At the DFT-PBE level, tetragonal Fe$_2$Co$_3$Ag$_3$ in P4mm (+1.5% [001] uniaxial strain, lateral dimensions fixed) shows a magnetization M of 1.29 Bohr magnetons per atom.

At the DFT-PBEsol level, monoclinic NaVO$_2$ in C2/m shows a magnetization M of 0.00 Bohr magnetons per atom.

At the r2SCAN+rVV10 level, trigonal HfZrCrN$_3$ in P3m1 shows a magnetization M of 0.00 Bohr magnetons per atom.

At the PBE+U level, PbFeF4 in I4/mcm shows a magnetization M of 0.67 Bohr magnetons per atom.

According to DFT-r2SCAN, hexagonal ordered Rb$_{0.5}$K$_{1.5}$VO$_3$ in P6$_3$/mcm has a magnetization M of 0.17 Bohr magnetons per atom.

At the DFT-PBE level, cubic Cr$_4$Ir$_7$Si$_6$ in Im$\bar{3}$m shows a magnetization M of 0.73 Bohr magnetons per atom.

At the DFT-PBEsol level, a two-dimensional (2D) nanosheet of CrSSe shows a magnetization M of 0.71 Bohr magnetons per atom.

At the DFT-PBEsol level, tetragonal Al$_5$Co$_2$MnNi$_2$ in P4/mmm shows a magnetization M of 0.17 Bohr magnetons per atom.

At the DFT-PBE level, MoCo2Ge in Fm-3m shows a magnetization M of 0.79 Bohr magnetons per atom.

At the DFT (LDA) level, rhombohedral W$_3$Mo$_3$Co$_7$ in R3m shows a magnetization M of 0.11 Bohr magnetons per atom.

At the DFT-PBE level, tetragonal La$_2$CuMn$_3$Ge$_4$ in P$\bar{4}$m2 shows a magnetization M of 0.35 Bohr magnetons per atom.

According to DFT-PBEsol, orthorhombic CdCoO$_2$ in Pmmm (in the unit cell of CdMnO$_2$) has a magnetization M of 0.00 Bohr magnetons per atom.